Task: estimate the r²SCAN result for the Si atom at the [1-210]-axis symmetric tilt grain boundary on the (10-12) plane of hcp Ru (Ru-site substitution, d = 3.4 Å from the GB plane, GB area per solute 0.69 nm²) (remark: this method missed its lab check).
Answer: segregation energy from substitutional solution in bulk ruthenium (negative when the solute is bound) -0.06 eV